Simulation summary

trigonal Tl6AsPO8 (space group P3); B3LYP (remark: doubtful: it includes the strain energy of another functional's geometry); ΔH_mix relative to Tl3PO4 (P63) and Tl3AsO4 (P63) 0.786 meV per atom